DFT results

[HSE] (110) orthorhombic VPd surface (No. 62), 3.9 Å thick: density of states within about 0.2 eV of the Fermi level = 0.621 states/eV per atom
[GGA-PBEsol] tetragonal Pt2PdZn4 (No. 139), Ag_Zn defect, 1 out of 16: density of states within about 0.4 eV of the Fermi level = 0.285 states/eV per atom
[r²SCAN+SOC] (001) monoclinic AmI2 surface (No. 14), 7.6 Å thick: electron affinity = 3.85 eV
[PET-OMAD-S (machine-learned potential)] orthorhombic SrCa2Zn2 (No. 65): lowest optical phonon at the zone centre (negative if imaginary) = 68.58 cm⁻¹
[OFR2] orthorhombic Cd2Pt2SiGe (No. 26) (remark: doubtful: it includes the strain energy of another functional's geometry): formation energy = -0.35 eV/atom
[GGA-PBEsol] (100) orthorhombic In3PAs2 surface (No. 44), 8.5 Å thick: ionization potential = 5.02 eV
[GGA-PBEsol] MoNi2Zn, (110) film, thickness of about 7 Å, with substitution of the outermost Mo by W: work function = 4.64 eV
[GGA-PBEsol] rhombohedral Y2Ga3Al3 (No. 166), neutral Y_Al defect, 32-atom supercell, elemental reference states: formation energy = 0.92 eV
[PET-OMat-S (machine-learned potential)] tetragonal SrFe2PAs (No. 107), Pb_As defect, 1 out of 5: substitution energy = 2.33 eV
[DFT-LDA] tetragonal FeF3 (No. 141), Zn_Fe defect, 1 out of 8 (remark: doubtful: the moment doesn't fit the electron count, so bands are partly filled on this k-mesh): net spin moment of the cell = 5.222 μB, largest spin moment on one atom = 4.189 μB
[r²SCAN] (0001) hexagonal CdO surface (No. 176), 7.4 Å thick: electron affinity = 4.67 eV
[r²SCAN] trigonal Ga2BP3 (No. 156), neutral V_B defect (site 1 of 2), 48 atoms/cell (remark: doubtful: the moment doesn't fit the electron count, so bands are partly filled on this k-mesh): net spin moment of the cell = 0.556 μB, largest spin moment on one atom = 0.068 μB